Simulation summary

When orthorhombic IrAsTe (space group Pca21) is calculated with mBJ, the hole effective mass mh* harmonically averaged over directions is 0.354 m₀. When Pb2Mg2SSe3 (space group P4mm) is calculated with PBEsol, the hole effective mass mh* harmonically averaged over directions is 0.330 m₀. We ran PBEsol on tetragonal Mg2CdHgTe4 (space group I-4) ((001)-plane biaxial strain: +1.5%) and found that its hole effective mass mh* harmonically averaged over directions is 0.246 m₀, its strain energy Es is 1.605 meV/atom and its average in-plane stress (tensile positive) is 0.518 GPa. When Hg2PbTe3 (space group Cmc21) is calculated with r2SCAN, the hole effective mass mh* harmonically averaged over directions is 0.552 m₀. When monoclinic Rb2Al2As2O (space group C2/m) is calculated with r2SCAN (remark: doubtful), the hole effective mass mh* harmonically averaged over directions is 0.492 m₀. We ran PBEsol on R-niobium pentoxide (space group C2/m) ((010)-plane biaxial strain: +2%) and found that its hole effective mass mh* harmonically averaged over directions is 1.995 m₀, its strain energy Es is 8.433 meV/atom and its average in-plane stress (tensile positive) is 4.884 GPa. We ran WC on tetragonal BaCuSeF (space group P4/nmm) and found that its hole effective mass mh* harmonically averaged over directions is 0.649 m₀. When tetragonal Ti2RuNiBi2 (space group I-42d) ((001)-plane biaxial strain: +0.8%) is calculated with PBEsol, the hole effective mass mh* harmonically averaged over directions is 0.704 m₀, the strain energy Es is 1.626 meV/atom and the average in-plane stress (tensile positive) is 1.704 GPa. We ran LDA on cubic xenon (Xe) (space group Fm-3m) (at 8 GPa) and found that its hole effective mass mh* harmonically averaged over directions is 0.644 m₀. When rhombohedral BiAlO3 (space group R3c) is calculated with vdW-DF-C09, the hole effective mass mh* harmonically averaged over directions is 1.664 m₀. We ran MS2 on rhombohedral KMg4As3 (space group R-3m) and found that its hole effective mass mh* harmonically averaged over directions is 0.363 m₀. We ran rVV10 on triclinic C10H6S2 (space group P-1) and found that its hole effective mass mh* harmonically averaged over directions is 2.607 m₀. We ran rVV10 on monoclinic CHN5O3 (space group Cc) ([001] axis strained by -2.4%, remaining dimensions unchanged) (remark: doubtful) and found that its hole effective mass mh* harmonically averaged over directions is 4.346 m₀. When Na2AlH5 (space group P4/mmm) (+3.6% biaxial strain in the (110) plane, other dimensions held) is calculated with r2SCAN, the hole effective mass mh* harmonically averaged over directions is 1.007 m₀, the 50th-percentile optical transition energy is 7.424 eV, the strain energy Es is 5.856 meV/atom and the average in-plane stress (tensile positive) is 2.171 GPa. When Ba2YNbO6 (space group Fm-3m) (+1% uniaxial strain along [111], other dimensions held) is calculated with GLLB-SC (remark: doubtful), the hole effective mass mh* harmonically averaged over directions is 1.660 m₀. When triclinic C2H18CdN2O12S2 (space group P-1) (under biaxial strain of +1.6% in the (001) plane, other dimensions fixed) is calculated with r2SCAN+D3(BJ) (remark: doubtful), the hole effective mass mh* harmonically averaged over directions is 4.420 m₀. When orthorhombic CaPb2Te3 (space group Immm) is calculated with PBEsol, the hole effective mass mh* harmonically averaged over directions is 0.149 m₀. When monoclinic Cs2Sn2O5 (space group C2/m) is calculated with r2SCAN (remark: doubtful), the hole effective mass mh* harmonically averaged over directions is 5.240 m₀. We ran LDA on monoclinic Si2H2Cl4 (space group P21/c) (+0.5% axial strain in the [001] direction) (remark: doubtful) and found that its hole effective mass mh* harmonically averaged over directions is 6.236 m₀. We ran SOGGA on alpha-PbO2-type SnO2 (space group Pbcn) (-4.5% biaxial strain in the (100) plane, other dimensions held) and found that its hole effective mass mh* harmonically averaged over directions is 1.490 m₀, its 50th-percentile optical transition energy is 9.471 eV, its strain energy Es is 64.65 meV/atom and its average in-plane stress (tensile positive) is -20.15 GPa. We ran PBEsol on CaGaNO (space group Pca21) (remark: doubtful) and found that its hole effective mass mh* harmonically averaged over directions is 1.329 m₀. We ran r2SCAN on tetragonal CdBe2HgTe4 (space group I-42m) and found that its hole effective mass mh* harmonically averaged over directions is 0.235 m₀. When monoclinic RbKAuAs (space group P21/m) is calculated with r2SCAN (remark: doubtful), the hole effective mass mh* harmonically averaged over directions is 1.788 m₀. When an ultrathin sheet of In2SeS is calculated with GLLB-SC, the hole effective mass mh* harmonically averaged over directions is 4.037 m₀. We ran r2SCAN on body-centered tetragonal boron nitride and found that its hole effective mass mh* harmonically averaged over directions is 0.653 m₀. We ran optB88-vdW on Sr2Te3 (space group P-1) (on the lattice of Sr2Se3) and found that its hole effective mass mh* harmonically averaged over directions is 0.206 m₀. We ran r2SCAN on tetragonal Na2TlCl5 (space group I4mm) (remark: doubtful) and found that its hole effective mass mh* harmonically averaged over directions is 4.562 m₀. When rhombohedral CB4Cl6O (space group R3m) (at 0.5 GPa) is calculated with MS-B86bl (remark: doubtful), the hole effective mass mh* harmonically averaged over directions is 7.449 m₀. We ran PBEsol on GaAl7P2As6 (space group Pm) (-1% biaxial strain in the (100) plane) and found that its hole effective mass mh* harmonically averaged over directions is 0.260 m₀, its strain energy Es is 1.913 meV/atom and its average in-plane stress (tensile positive) is -1.362 GPa. When tetragonal AgSc4AlSe8 (space group P-42m) is calculated with MS2, the hole effective mass mh* harmonically averaged over directions is 1.195 m₀. When rhombohedral CaTl2MoWO8 (space group R3m) is calculated with BLYP, the hole effective mass mh* harmonically averaged over directions is 1.341 m₀. When C18H10Cl2O2S2 (space group P-1) (at 4 GPa) is calculated with mBJ (remark: doubtful), the hole effective mass mh* harmonically averaged over directions is 3.923 m₀.